Crystal  Space group  Method  Result
MnV(P2O7)2  P1  r²SCAN+U  electrons per atom (filled shells, Mn 3d) 4.8; band centre from the valence band top (filled shells, Mn 3d) -3.51 eV; electrons per atom (filled shells, V 3d) 2.8; band centre from the valence band top (filled shells, V 3d) -5.14 eV; electrons per atom (filled shells, P 3p) 1.1; band centre from the valence band top (filled shells, P 3p) -6.12 eV
Cr1 Mn3 Pd12  P4/mmm, No. 123  DFT (r2SCAN)  volume 15 Å³ per atom
Bi2 P1 Pt6  C2/m, No. 12  DFT (r2SCAN)  mean Bader charge (Pt) -0.38 e; mean Bader charge (Bi) 0.97 e; mean Bader charge (P) 0.33 e
In1 Li1 O8 Rh4  F-43m, No. 216  r²SCAN+SOC  valence spin splitting 3 meV; conduction spin splitting 0.00 meV
Pt2 Sc2 Zr1  P4/mbm, No. 127  DFT (r2SCAN)  calculated band gap with spin-orbit coupling 0.00 eV
rhombohedral barium cerium oxide  -  r²SCAN shifted to the HSE06 gap  refractive index at 589 nm (across c) 2.13; refractive index at 589 nm (along c) 2.09
Al1 Ga1 Pd4 Sc2  P-3m1, No. 164  DFT (r2SCAN)  mean Bader basin volume (Sc) 11.1 Å³; mean Bader basin volume (Pd) 22.3 Å³; mean Bader basin volume (Ga) 15.3 Å³; mean Bader basin volume (Al) 9.1 Å³
Ni1 Sc1 Si2 Ti1  C2/m, No. 12  DFT (r2SCAN)  elastic constant (C44) 85.9 GPa; elastic constant (C55) 91.6 GPa; elastic constant (C66) 86.6 GPa; elastic constant (C15) 7.9 GPa; elastic constant (C25) 6.3 GPa; elastic constant (C35) 6.0 GPa
Cs2CuCmCl6  Fm-3m, No. 225  r²SCAN+rVV10  net moment 0.00 μB per formula unit
Al3 Au1 Hf3 Pd2  P-62m, No. 189  DFT (r2SCAN)  resistivity times mean free path along worst axis 46.4 ×10⁻¹⁶ Ω m²
LaScB12  P4/mmm  DFT (r2SCAN)  electrons per atom (filled shells, La 5d) 1.6; band centre from the Fermi level (filled shells, La 5d) -5.05 eV; electrons per atom (filled shells, La 4f) 0.3; band centre from the Fermi level (filled shells, La 4f) -2.82 eV; electrons per atom (filled shells, Sc 3d) 1.5; band centre from the Fermi level (filled shells, Sc 3d) -2.71 eV
Ag2 Mn1 Te3  C2/c, No. 15  r²SCAN+rVV10  volume 25 Å³ per atom